Calculated properties

| Formula | Symmetry | Case | Functional | Remark | Result |
|---|---|---|---|---|---|
| paramelaconite (Cu4O3) | - | point defect Ge_O (site 2 of 2), doped with 16.7% germanium | vdW-DF-cx | - | density of states within about 0.4 eV of the Fermi energy 0.382 states/eV per atom; total magnetization of the cell 0.002 Bohr magnetons; highest spin moment of any atom 0.005 Bohr magnetons |
| As6GaIn7P2 | Pmm2, no. 25 | neutral point defect V_As (site 3 of 4), 32-atom simulation cell | HSE06 | - | computed widest gap in the density of states around EF 0.542 eV; computed E_LUMO − E_HOMO 0.000 eV |
| ε-InSe | P-6m2 | Zn substituting for Se (site 1 of 2), 1 in 16 | r2SCAN+D3(BJ) | - | length of lattice vector a 4.033 Å; c-axis length 16.50 Å; average bond length at the dopant site (3 nearest neighbors) 2.695 Å; atomic volume change ΔΩ/Ω0 -1.761 % |
| S4Sb6Se2Te3 | Cm, no. 8 | 2D sheet, 1-layer | rVV10 | - | formation energy from the elements -0.19 eV/atom |
| BaRh2P2 | I4/mmm | neutral Rh-on-P antisite, 25-atom cell | LDA | - | density of states within about 0.4 eV of the Fermi energy 0.430 states/eV per atom |
| B2KO6Sb | R-3, no. 148 | point defect Mo_Sb, 1 in every 4 substituted | r²SCAN | - | total magnetization of the cell 1 Bohr magnetons; highest spin moment of any atom 0.632 Bohr magnetons |
| BiCaClS2 | C2/m, no. 12 | - | PBEsol | - | bulk elastic modulus 33 GPa |
| Se8Sn3Zr | P2/m, no. 10 | - | HSE06+D3(BJ) | - | computed band gap 0.73 eV |
| RhPt2 | I41/amd | (001) surface, 11.6 Å film | LDA | doubtful: it includes the strain energy of another functional's geometry | γ_surf 2.84 J m⁻² |
| GaInS3 | P6_1, no. 169 | point defect Sn_In, 1 in every 6 substituted | HSE06 | doubtful: it includes the strain energy of another functional's geometry | energy of substitution 1.47 eV |
| B3N2As | I-4m2 | neutral B vacancy (next to 4 N), 30-atom cell, from the pure elements | PBEsol | doubtful | ΔEf -0.42 eV |
| Ga3In3S2Te4 | Cm, no. 8 | point defect P_S (site 1 of 2), 1 in every 6 substituted | PET-MAD-S 1.6+D3(BJ) (machine-learned potential) | - | energy of substitution 1.37 eV |
| Rb2MgCdF6 | Fm-3m | (110) surface, 9.0 Å film | r2SCAN+D3(BJ)-ATM | - | electron affinity (EA) 3.92 eV |
| (11-20)-oriented Ca2LuO6Sb surface | R-3, no. 148 | 8.6 Å thick layer | HSE06 | - | γ_surf 1.26 J m⁻² |
| Sc2BiS | R-3m | (11-20) surface, 5.7 Å film | r²SCAN | - | γ_surf 0.91 J m⁻² |
| Ba4C2N4Br2ICl | P1 | - | PET-MAD-S 1.6 (machine-learned potential) | - | bulk elastic modulus 32 GPa |